First-principles data

| Compound | Space group | Functional | Remark | Result |
|---|---|---|---|---|
| tetragonal TiNbC<sub>2</sub> (titanium niobium carbide) | P4/mmm, #123 | DFT-PBEsol | doubtful | density of states N(E) averaged over approximately E<sub>F</sub> ± 0.4 eV 0.317 states/eV per atom; alloy formation enthalpy from the Fm-3m parent compounds TiC and NbC -24.09 meV per atom |
| tetragonal Ba<sub>2</sub>BiNbO<sub>6</sub> (barium bismuth niobium oxide) | I4/m, #87 | SevenNet-0+D3(BJ) (machine-learned potential) | - | E<sub>f</sub> -2.55 eV/atom |